Computed values

According to DFT-r2SCAN, a neutral F interstitial in Cr3GaHfSe8 (R3m) (26-atom cell) has a largest host-atom relaxation distance of 0.896 angstrom.
At the DFT-r2SCAN level, a neutral S vacancy (site 2 of 3) in Bi<sub>2</sub>Ba<sub>2</sub>S<sub>5</sub> (C2/m, monoclinic) (cell size N<sub>atoms</sub> = 36) shows a largest host-atom relaxation distance of 0.631 angstrom.
At the DFT-PBEsol level, a neutral S interstitial in CdSb<sub>6</sub>S<sub>8</sub>I<sub>4</sub> (P-1, triclinic) (cell size N<sub>atoms</sub> = 38) shows a largest host-atom relaxation distance of 1.176 angstrom.
At the DFT-r2SCAN level, a neutral S interstitial in Pb<sub>7</sub>STe<sub>6</sub> (C2/m, monoclinic) (cell size N<sub>atoms</sub> = 42) shows a largest host-atom relaxation distance of 1.025 angstrom.
At the DFT-r2SCAN level, neutral interstitial Li in VCsS<sub>2</sub>O<sub>8</sub> (P-3, trigonal) (cell size N<sub>atoms</sub> = 36) shows a largest host-atom relaxation distance of 0.059 angstrom.
According to DFT-r2SCAN, a neutral O vacancy in RhRuSr<sub>2</sub>O<sub>6</sub> (R-3, rhombohedral) (cell size N<sub>atoms</sub> = 30) has a largest host-atom relaxation distance of 0.296 angstrom.
At the DFT-r2SCAN level, a neutral Sb-on-Pt antisite defect (6-fold site) in Pt<sub>7</sub>CaSb<sub>2</sub>P<sub>2</sub> (I4/mmm, tetragonal) (cell size N<sub>atoms</sub> = 24) shows a largest host-atom relaxation distance of 0.308 angstrom.
According to DFT-r2SCAN, neutral interstitial O in TiSi<sub>2</sub>NbC<sub>4</sub> (P3m1, trigonal) (cell size N<sub>atoms</sub> = 32) has a largest host-atom relaxation distance of 0.100 angstrom.
According to DFT-r2SCAN, a neutral B vacancy in Fe<sub>2</sub>HfB<sub>2</sub> (I4/mmm, tetragonal) (cell size N<sub>atoms</sub> = 40) has a largest host-atom relaxation distance of 0.157 angstrom.
According to DFT-r2SCAN, a neutral Te-on-Se antisite defect (next to 5 Pb and 1 Sn) in SnPb<sub>3</sub>Se<sub>3</sub>Te (Amm2, orthorhombic) (cell size N<sub>atoms</sub> = 32) (remark: doubtful: the cells may differ in a second way, such as a distortion that only some of them made, so their differences needn't come from the stated change) has a largest host-atom relaxation distance of 0.154 angstrom.
According to DFT-r2SCAN, neutral interstitial F in Zn<sub>2</sub>CdMg<sub>3</sub>Se<sub>6</sub> (Cm, monoclinic) (cell size N<sub>atoms</sub> = 36) has a largest host-atom relaxation distance of 0.449 angstrom.
According to DFT-r2SCAN, neutral interstitial H in PtRh<sub>9</sub>Ir<sub>2</sub> (P4/mmm, tetragonal) (cell size N<sub>atoms</sub> = 48) has a largest host-atom relaxation distance of 0.051 angstrom.
According to r2SCAN+D3(BJ), neutral interstitial O in Ti<sub>4</sub>ZrS<sub>10</sub> (P-3m1, trigonal) (cell size N<sub>atoms</sub> = 45) has a largest host-atom relaxation distance of 0.885 angstrom.
According to DFT-r2SCAN, a neutral Tl interstitial in TlHgRbCl<sub>6</sub> (P312, trigonal) (cell size N<sub>atoms</sub> = 27) has a largest host-atom relaxation distance of 0.316 angstrom.
According to DFT-r2SCAN, neutral interstitial O in Al<sub>2</sub>Cr<sub>3</sub>TaC<sub>2</sub> (P3m1, trigonal) (cell size N<sub>atoms</sub> = 32) has a largest host-atom relaxation distance of 0.087 angstrom.
According to DFT-r2SCAN, neutral interstitial C in SnYMg<sub>14</sub> (Amm2, orthorhombic) (cell size N<sub>atoms</sub> = 32) has a largest host-atom relaxation distance of 0.175 angstrom.
According to DFT-r2SCAN, a neutral B interstitial in Sc<sub>4</sub>BBrCl<sub>4</sub> (C2/m, monoclinic) (cell size N<sub>atoms</sub> = 30) has a largest host-atom relaxation distance of 0.600 angstrom.
At the DFT-r2SCAN level, a neutral Ni interstitial in Al<sub>3</sub>CuNiPdY<sub>3</sub> (P3, trigonal) (cell size N<sub>atoms</sub> = 27) shows a largest host-atom relaxation distance of 0.418 angstrom.
According to DFT-r2SCAN, a neutral Al-on-Rh antisite defect in Al<sub>4</sub>Co<sub>3</sub>Rh (P4/mmm, tetragonal) (cell size N<sub>atoms</sub> = 32) (remark: doubtful) has a largest host-atom relaxation distance of 0.079 angstrom.
At the DFT-r2SCAN level, a neutral O vacancy in La<sub>2</sub>MgGeO<sub>6</sub> (R-3, rhombohedral) (cell size N<sub>atoms</sub> = 30) shows a largest host-atom relaxation distance of 0.308 angstrom.
According to DFT-r2SCAN, a neutral Mg interstitial in MgAu8Al2 (P-1) (33-atom cell) has a largest host-atom relaxation distance of 2.699 angstrom.
At the DFT-r2SCAN level, neutral interstitial C in BaSbAs<sub>2</sub> (C2/m, monoclinic) (cell size N<sub>atoms</sub> = 32) shows a largest host-atom relaxation distance of 0.980 angstrom.
According to DFT-r2SCAN, neutral interstitial O in Ga<sub>4</sub>AgIr<sub>3</sub>Sr<sub>2</sub> (P-4m2, tetragonal) (cell size N<sub>atoms</sub> = 30) has a largest host-atom relaxation distance of 0.314 angstrom.
At the DFT-r2SCAN level, a neutral H interstitial in MgCd3S3Se (Pm) (32-atom cell) shows a largest host-atom relaxation distance of 1.073 angstrom.
At the DFT-r2SCAN level, neutral interstitial H in Ga<sub>2</sub>Zn<sub>2</sub>Pt<sub>2</sub>Mg (R-3m, rhombohedral) (cell size N<sub>atoms</sub> = 28) shows a largest host-atom relaxation distance of 0.448 angstrom.
According to DFT-PBEsol, a neutral O interstitial in ceria (CeO<sub>2</sub>) (cell size N<sub>atoms</sub> = 48) has a largest host-atom relaxation distance of 0.184 angstrom.
At the DFT-r2SCAN level, a neutral F interstitial in CrRb<sub>2</sub>F<sub>5</sub> (P4/mmm, tetragonal) (cell size N<sub>atoms</sub> = 32) shows a largest host-atom relaxation distance of 0.406 angstrom.
According to DFT-HSE06, neutral interstitial H in WLa<sub>2</sub>O<sub>6</sub> (P2<sub>1</sub>/c, monoclinic) (cell size N<sub>atoms</sub> = 36) has a largest host-atom relaxation distance of 0.311 angstrom.
According to DFT-PBEsol, a neutral Se vacancy (next to 2 Au) in BiAuSrSe<sub>3</sub> (P2<sub>1</sub>/m, monoclinic) (cell size N<sub>atoms</sub> = 24) has a largest host-atom relaxation distance of 0.471 angstrom.
According to DFT-r2SCAN, neutral interstitial B in CuRu<sub>4</sub>Ta<sub>3</sub> (Pmmm, orthorhombic) (cell size N<sub>atoms</sub> = 32) has a largest host-atom relaxation distance of 0.302 angstrom.
At the DFT-r2SCAN level, a neutral Bi interstitial in Pd3Bi2S2 (I213) (28-atom cell) shows a largest host-atom relaxation distance of 2.147 angstrom.
According to DFT-r2SCAN, neutral interstitial C in AlZn<sub>3</sub>Ag<sub>12</sub> (P4/mmm, tetragonal) (cell size N<sub>atoms</sub> = 32) has a largest host-atom relaxation distance of 0.133 angstrom.